First-principles data

formula, system, method, remark, result
pair of neutral H and Ca atoms in vacuum, "lowest-lying state found, unrestricted orbitals", scalar-relativistic MP2, unlike r2SCAN's, net number of unpaired spins at a separation of 0.125 Å 1
pair of neutral Li and Zr atoms in vacuum, "lowest-lying state found, unrestricted orbitals", scalar-relativistic CCSD(T), unlike r2SCAN's, net number of unpaired spins at a separation of 0.35 Å 1; net number of unpaired spins at a separation of 1.6 Å 1; net number of unpaired spins at a separation of 1.8 Å 1; net number of unpaired spins at a separation of 2 Å 3
an isolated pair of neutral Rb and Cd atoms, "lowest electronic state found, spin-unrestricted", scalar-relativistic r2SCAN, -, net number of unpaired spins at a separation of 1.3 Å 1; net number of unpaired spins at a separation of 1.4 Å 1; net number of unpaired spins at a separation of 1.5 Å 1; net number of unpaired spins at a separation of 1.6 Å 1; net number of unpaired spins at a separation of 1.8 Å 1; net number of unpaired spins at a separation of 2 Å 1
pair of neutral Cr and Tl atoms in vacuum, "lowest-lying state found, unrestricted orbitals", scalar-relativistic Hartree-Fock, unlike r2SCAN's, net number of unpaired spins at a separation of 1.4 Å 7; net number of unpaired spins at a separation of 1.5 Å 7; net number of unpaired spins at a separation of 1.6 Å 7; net number of unpaired spins at a separation of 1.8 Å 7; net number of unpaired spins at a separation of 2 Å 7; net number of unpaired spins at a separation of 2.2 Å 7
pair of neutral S and Te atoms in vacuum, "lowest-lying state found, unrestricted orbitals", scalar-relativistic r2SCAN, "spin-contaminated, so the true ground state's may differ", net number of unpaired spins at a separation of 0.35 Å 0.00
pair of neutral Kr and W atoms in vacuum, "lowest-lying state found, unrestricted orbitals", scalar-relativistic r2SCAN, -, net number of unpaired spins at a separation of 2.4 Å 6; net number of unpaired spins at a separation of 2.6 Å 6; net number of unpaired spins at a separation of 2.8 Å 6; net number of unpaired spins at a separation of 3 Å 6; net number of unpaired spins at a separation of 3.25 Å 6
an isolated pair of neutral Sr and W atoms, "lowest electronic state found, spin-unrestricted", scalar-relativistic Hartree-Fock, unlike r2SCAN's, net number of unpaired spins at a separation of 2.4 Å 6; net number of unpaired spins at a separation of 2.6 Å 4; net number of unpaired spins at a separation of 2.8 Å 4
an isolated pair of neutral Be and Ni atoms, "lowest electronic state found, spin-unrestricted", scalar-relativistic r2SCAN, -, net number of unpaired spins at a separation of 0.35 Å 2; net number of unpaired spins at a separation of 0.4 Å 2; net number of unpaired spins at a separation of 0.45 Å 2; net number of unpaired spins at a separation of 0.5 Å 2; net number of unpaired spins at a separation of 0.6 Å 2; net number of unpaired spins at a separation of 0.7 Å 0.00
pair of neutral Pd and Au atoms in vacuum, "lowest-lying state found, unrestricted orbitals", scalar-relativistic r2SCAN, -, net number of unpaired spins at a separation of 0.4 Å 3; net number of unpaired spins at a separation of 0.6 Å 1; net number of unpaired spins at a separation of 0.7 Å 1; net number of unpaired spins at a separation of 0.8 Å 1; net number of unpaired spins at a separation of 0.9 Å 1; net number of unpaired spins at a separation of 1 Å 1
pair of neutral K and Rh atoms in vacuum, "lowest-lying state found, unrestricted orbitals", scalar-relativistic r2SCAN, -, net number of unpaired spins at a separation of 0.6 Å 0.00; net number of unpaired spins at a separation of 0.7 Å 0.00; net number of unpaired spins at a separation of 0.8 Å 0.00; net number of unpaired spins at a separation of 0.9 Å 0.00; net number of unpaired spins at a separation of 1 Å 0.00; net number of unpaired spins at a separation of 1.1 Å 0.00
an isolated pair of neutral Ne and Zr atoms, "lowest electronic state found, spin-unrestricted", scalar-relativistic MP2, unlike r2SCAN's, net number of unpaired spins at a separation of 2.2 Å 2; net number of unpaired spins at a separation of 2.4 Å 2; net number of unpaired spins at a separation of 2.6 Å 2; net number of unpaired spins at a separation of 2.8 Å 2
pair of neutral V and Cu atoms in vacuum, "lowest-lying state found, unrestricted orbitals", scalar-relativistic CCSD(T), unlike r2SCAN's, net number of unpaired spins at a separation of 0.5 Å 0.00
an isolated pair of neutral Al and Nb atoms, "lowest electronic state found, spin-unrestricted", scalar-relativistic MP2, "less sure, as one determinant describes the pair poorly; unlike r2SCAN's", net number of unpaired spins at a separation of 1.8 Å 0.00
isolated system of two neutral potassium atoms, "lowest-lying state found, unrestricted orbitals", scalar-relativistic MP2, unlike r2SCAN's, net number of unpaired spins at a separation of 0.2 Å 4; net number of unpaired spins at a separation of 0.25 Å 0.00
an isolated pair of neutral He and Mn atoms, "lowest electronic state found, spin-unrestricted", scalar-relativistic r2SCAN, -, net number of unpaired spins at a separation of 0.05 Å 3; net number of unpaired spins at a separation of 0.07 Å 3; net number of unpaired spins at a separation of 0.1 Å 3; net number of unpaired spins at a separation of 0.125 Å 3; net number of unpaired spins at a separation of 0.15 Å 3; net number of unpaired spins at a separation of 0.2 Å 3
pair of neutral As and Te atoms in vacuum, "lowest-lying state found, unrestricted orbitals", scalar-relativistic r2SCAN, -, net number of unpaired spins at a separation of 1.4 Å 1; net number of unpaired spins at a separation of 1.5 Å 1; net number of unpaired spins at a separation of 1.6 Å 1; net number of unpaired spins at a separation of 1.8 Å 1; net number of unpaired spins at a separation of 2 Å 1; net number of unpaired spins at a separation of 2.2 Å 1